r²SCANh predicts that an Ag-for-Zn substitution (site 3 of 4) in BeZn4S3Te2 in R3m, No. 160 (Ag doping level: 6.25%) has a theoretical gap between the highest occupied and lowest unoccupied levels of 0.000 eV. DFT (r2SCAN) gives a Pb-for-Sc substitution in a sheet of Sc2Se3 (scandium selenide) (substitution level 1/14) a total spin moment per cell of 1 μ_B and a largest atomic spin magnetic moment of 0.152 μ_B. MS-B86bl gives a Ga-for-Si substitution in U4Re7Si6 (uranium rhenium silicide) in Im-3m, No. 229 (substitution level 1/12) an electronic density of states near the Fermi level (within about 0.4 eV) of 0.861 states/eV per atom. HSE12s+SOC gives CaY2Au3 intermetallic in P4/mmm, No. 123 a theoretical E_g of 0.00 eV. hybrid DFT (HSE06) gives the (010) surface of Fe2Pt2PdNi in Cm (7.6 Å film) a total magnetic moment per atom of 1.48 μB/atom. TASK predicts that Mg2SnSiP4 in I-4, No. 82 has a harmonic mean of the directional hole effective masses of 0.501 m_0. DFT (LDA) predicts that Fe substituting for Ni in Ni2B in I4/mcm (1 in 16) (remark: doubtful: it includes the strain energy of another functional's geometry) has an energy of substitution of 0.33 eV. DFT (r2SCAN) gives K2Se5 in C2/m an atomic volume of 29.2 Å^3/atom.